initially clean AlN(101̄0) with 6.5 nm⁻² of N replaced, each by 3 F, A = 0.93 nm² per surface cell by r²SCAN+rVV10 (remark: a rebuilt layer, which a real surface needn't reach; from a provisional projection) → F-Al ICOHP (avg.), added F attached to 2 Al -5.00 eV, mean F-Al bond order (ICOBI) for added F bonded to 2 Al 0.37
fluorinated α-Al₂O₃(0001) [15.3 bridging F nm⁻², 1.5 O nm⁻² → 2 F each], A = 1.37 nm² per surface cell by r²SCAN+rVV10 (remark: a rebuilt layer, which a real surface needn't reach; from a provisional projection) → mean F–Al pair ICOHP for added F located more than 0.6 Å below the topmost of its 3 bonded Al -3.72 eV, mean ICOBI bond order of F–Al bonds for an added F atom bound to 3 Al with at least one of them over 0.6 Å higher than itself 0.26